DFT results

SrRuSi2, (010) film, about 8 Å thick (on the ordered crystal's own axes), with Fe for the outermost Ru
functional: HSE06
remark: doubtful
work function: 3.29 eV

Nb2Mo2WAl (Cm)
functional: r²SCAN
volume per atom: 16.4 Å^3/atom

Ti3Mo5(010) surface (C2/m), 4.5 Å film
functional: r²SCAN
average distance from each atom to its closest neighbor: 2.583 Å
height difference between the highest and lowest nuclei in the film: 2.284 Å
shortest interatomic contact: 2.519 Å

NiIn2GeO6 (R3), aluminum on the germanium site, 1 in 4
functional: r²SCAN
lattice parameter a: 5.230 Å
lattice parameter c: 13.68 Å
mean dopant–neighbour distance over the 6 closest atoms: 1.946 Å
volumetric strain based on volume per atom: -1.200 %